Calculated properties

Crystal	Space group	Case	Method	Remark	Result
Mg₃ZnSe₄ (magnesium zinc selenide)	Pmn2₁, orthorhombic	-	r2SCAN	-	crystal density 3.72 g/cc; formation energy with respect to competing phases 10 meV atom⁻¹; cohesive energy 3.40 eV per atom
Ba₄PtTi₃O₁₂ (barium platinum titanium oxide)	R3̄m, rhombohedral	-	r2SCAN	-	compression modulus 138 GPa
Sm-Co-Ga compound Sm₂CoGa₈	P4/mmm, tetragonal	-	r2SCAN	4f moments left out	magnetic moment per atom 0.00 Bohr magnetons per atom
La3AgN	Cmcm	(130) surface	r2SCAN	-	work function 2.56 eV
La₃₂N₃₁Te (100)	Pm3̄m, cubic	-	r2SCAN	-	specific surface energy 0.45 J m-2
Cs₆Mn₃Cl₁₄ (cesium manganese chloride)	P3, trigonal	-	r2SCANh	the magnetic order is undecided	maximum on-site magnetic moment 4.31 Bohr magnetons; saturation magnetisation μ_0M_s 0.17 T; E(lowest non-FM order) − E(FM) 0.0 meV per magnetic atom
dialuminum triselenide (Al₂Se₃)	Cc, monoclinic	(110) slab	r2SCAN	may be polar	specific surface energy 0.44 J m-2
alpha-Bi2O3	P21/c	-	r2SCAN, without spin-orbit coupling, over all directions	-	m_e* 0.79 m_0
BaBi2O6	P-31m	-	the study of doping limits (r2SCAN, against HSE06's band edges)	-	n-type pinning energy below the CBM -1.14 eV; E_pin(p-type) − E_VBM 1.31 eV
Nb₂N₃ (niobium nitride)	Pnma, orthorhombic	(013) slab, slab: large	learned potential, on a structure that it relaxed and DFT didn't	-	oxygen adsorption energy predicted by a machine-learning interatomic potential on a structure optimised by the potential rather than by DFT 0.475 eV
Fe-Co-Be compound Fe₂Co₅Be	Pbam, orthorhombic	(021) slab	r2SCAN	-	specific surface energy 2.49 J m-2
La-Rh-Zn compound LaRh₂Zn₄	P4₂/mnm, tetragonal	-	r2SCAN	-	crystal density 8.48 g/cc; formation energy with respect to competing phases 40 meV atom⁻¹; cohesive energy 3.50 eV per atom; electronic density of states at the Fermi level N(E_F) 0.35 per eV per atom
V64ZnAl31C32	P-6m2	-	r2SCAN	-	ΔH_f -0.58 eV per atom
CaZnGeO₄	Pnma, orthorhombic	-	r2SCAN+U	-	ΔH_f -2.35 eV per atom
BTON (BaTaO₂N)	P4/mmm, tetragonal	-	HSE06	-	magnetic moment per atom 0.00 Bohr magnetons per atom
Cu₂CdGeTe₃Se	Cm, monoclinic	-	r2SCAN+rVV10	-	lowest E_f (antisite pair) 0.26 eV